Computed values

[DFT-HSE06] calcium aluminum silicide (Ca₂AlSi) [Amm2], (0 1 0) surface plane, 19.9 Å film: density of states within about 0.2 eV of the Fermi energy = 0.270 states/eV per atom
[DFT-PBEsol] Tl₂ZrCl₄Br₂ [C2/m]: ΔH_f = -1.46 eV/atom
[DFT (LDA)] cubic Laves phase lanthanum dialuminide [Fd-3m], germanium at the aluminum position, 1 in 16: density of states within about 0.4 eV of the Fermi energy = 0.635 states/eV per atom
[DFT-HSE06] K2Pb2O3 [I213], Bi substituting for Pb, 1 in 8 (remark: doubtful): total spin magnetic moment of the cell = 1 μB
[r2SCAN+D3(BJ)] monoclinic sodium hexafluoroscandate, (0 0 1) surface plane, 8.1 Å film: ionisation energy = 7.99 eV
[SevenNet-0 (machine-learned potential)] indium gallium nitride (In₆GaN₇) [Imm2], neutral interstitial oxygen, 28-atom cell, from the pure elements: defect formation energy = 0.16 eV
[DFT-HSE06] ordered Sn₁.₅Si₂.₅Ge₃C [P1]: calculated widest gap in the density of states around E_F = 0.468 eV, calculated energy gap between occupied and unoccupied states = 0.468 eV
[DFT-PBEsol] niobium rhodium antimonide (NbRhSb) [F-43m], (1 1 0) surface plane, 10.9 Å film: magnetic moment = 0.02 Bohr magnetons per atom
[r2SCAN+D3(BJ)-ATM] AgH₃NBr [P2₁/m], (0 1 0) surface plane, 5.9 Å film: ionisation energy = 5.36 eV
[HISS] alpha-copper indium diselenide: calculated widest gap in the density of states around E_F = 1.378 eV, calculated energy gap between occupied and unoccupied states = 1.378 eV; vs lab value: band gap 1.04 eV (chalcopyrite, 300 K)
[DFT-HSE06] In₄N₂PAs [P-42m], sulfur at the phosphorus position, 1 in 4 (remark: doubtful: it includes the strain energy of another functional's geometry): substitutional energy = -0.99 eV
[SevenNet-l3i5 (machine-learned potential)] Ti3MnFe2 [P4/mmm]: Voigt–Reuss–Hill shear modulus = 55.68 GPa, E_Hill = 153.9 GPa, c11 = 338.1 GPa, c12 = 164.3 GPa, c13 = 154.2 GPa, c33 = 338.1 GPa
[DFT-PBEsol] palladium nickel selenide (PdNi₃Se₆) [R3], neutral palladium antisite on the nickel site (site 3 of 3), 30-atom cell: density of states within about 0.4 eV of the Fermi energy = 0.558 states/eV per atom
[MS-PBEl] ordered K₀.₂Na₀.₈I [I4/mmm], (1 1 0) surface plane, 9.8 Å film: electron affinity = 1.41 eV
[DFT-r2SCAN] Cd2Hg2SeTe3 [P-4m2], Al substituting for Hg, 25% Al: unit-cell parameter a = 4.589 Å, cell parameter along the c axis = 12.75 Å, doped-site bond distance d_avg, averaged over the 4 nearest neighbours = 2.652 Å, lattice volume change on a per-atom basis = -0.322 %
[MACE-MPA-0 (machine-learned potential)] Co₂AgCu₂ intermetallic [P3m1]: ΔH_f = 0.17 eV/atom
[MACE-MPA-0 (machine-learned potential)] Zr3Co2PtAl3 [P-62m]: bulk elastic modulus = 143 GPa
[r2SCAN+SOC] TiNb2Mo3 [Amm2], (110) surface, 7.8 Å film: density of states within about 0.2 eV of the Fermi energy = 1.134 states/eV per atom
[r2SCAN+SOC] dizirconium silicide [I4/mmm], (1 0 0) surface plane, 9.7 Å film: density of states within about 0.2 eV of the Fermi energy = 0.970 states/eV per atom
[rMS-RPBEl] cobalt palladium antimonide (CoPdSb₂) [P-3m1], (10-10) surface plane, 17.1 Å film: density of states within about 0.2 eV of the Fermi energy = 0.594 states/eV per atom
[DFT-r2SCAN] gallium aluminum nitride (Ga₆AlN₇) [I-4m2], carbon at the nitrogen position (site 2 of 4), 7.14% C: unit-cell parameter a = 3.164 Å, cell parameter along the c axis = 31.70 Å, doped-site bond distance d_avg, averaged over the 4 nearest neighbours = 1.975 Å, lattice volume change on a per-atom basis = 0.869 %
[PET-MAD-S 1.6 (machine-learned potential)] Ta₃Pd₂ intermetallic [I4/mmm]: volume = 16.7 A^3/atom
[DFT-r2SCAN] Fe3Pt4In [Pmmm]: calculated bandgap energy = 0.00 eV
[HSE06+D3(BJ)] ordered Hf₀.₄Zr₀.₂Ti₀.₄S₂ [P-3m1]: calculated widest gap in the density of states around E_F = 1.116 eV, calculated energy gap between occupied and unoccupied states = 1.116 eV
[DFT-r2SCAN] pilsenite (Bi₄Te₃), antimony at the bismuth position (6-fold site), 25% Sb: unit-cell parameter a = 4.432 Å, cell parameter along the c axis = 43.41 Å, doped-site bond distance d_avg, averaged over the 6 nearest neighbours = 3.121 Å, lattice volume change on a per-atom basis = -2.198 %
[DFT-r2SCAN] TiCrCo2 [P4/mmm] (remark: doubtful): density of states within about 0.4 eV of the Fermi energy = 0.419 states/eV per atom, spin polarisation in the vicinity of the Fermi level = 64.80 %, largest local magnetic moment (spin contribution) = 2.454 μB
[DFT-r2SCAN] hafnium silicide (Hf₃Si₂) [P4/mbm], magnesium at the hafnium position (4-fold site), 1 in 24: unit-cell parameter a = 6.986 Å, cell parameter along the c axis = 3.671 Å, doped-site bond distance d_avg, averaged over the 4 nearest neighbours = 2.795 Å, lattice volume change on a per-atom basis = -0.111 %
[DFT-r2SCAN] Sr4IrAu [P4/mmm], (101) surface, 4.2 Å film (remark: doubtful): density of states within about 0.2 eV of the Fermi energy = 0.472 states/eV per atom
[BEEF-vdW] Ni₃InSn₂ intermetallic [P6/mmm], neutral vacancy on the tin sublattice, 36-atom cell: density of states within about 0.4 eV of the Fermi energy = 0.506 states/eV per atom
[r2SCAN+rVV10] CaLa₂Bi₉ intermetallic [P4/mmm], neutral vacancy on the bismuth sublattice (site 1 of 4), 24-atom cell, from the pure elements: defect formation energy = 0.38 eV
[DFT-PBEsol] Mg₆PtIn₂ intermetallic [P31m], cadmium at the indium position, 1 in 12: density of states within about 0.4 eV of the Fermi energy = 0.357 states/eV per atom
[HISS] Pd₂TeSe₆ [P-31m], (0001) surface plane, 4.8 Å film (remark: doubtful: it includes the strain energy of another functional's geometry): surface energy per unit area = 0.02 J/m²